First-principles data

Compound  Case  Functional  dNN(Cr–S) at q = +1 [Å]  Cr displacement from the ideal lattice site, charge state +1 [Å]  dNN(Cr–S) at q = 0 [Å]  Cr displacement from the ideal lattice site, charge state 0 [Å]
B1 PbS  Pb-site Cr  HSE  2.49  0.00  2.58  0.00